Zr2Ti2CrN5 (I4mm), (110) surface, 6.6 Å film
functional: HSE06 hybrid DFT
remark: not the ground state
near-Fermi-level density of states (DOS, window half-width ≈ 0.2 eV): 0.193 states/eV per atom
spin polarization near E_F: -1.66 %
maximum local spin moment: 3.087 μB

ordered Hf0.25Ti1.75N (Imm2, #44), neutral point defect v_N (site 3 of 3), 36-atom host supercell, chemical potentials taken from the elemental phases
functional: DFT-LDA
remark: doubtful: it includes the strain energy of another functional's geometry
formation energy: 5.7 eV

BaMnRhP2 (I-4m2), (100) surface, 3.9 Å film
functional: HSE06 hybrid DFT
remark: doubtful: it includes the strain energy of another functional's geometry
E_surf: 0.4 J m-2

CuAl7 (P4/mmm), neutral Cu-on-Al antisite (site 3 of 4), 32-atom cell
functional: SG4
near-Fermi-level density of states (DOS, window half-width ≈ 0.4 eV): 0.374 states/eV per atom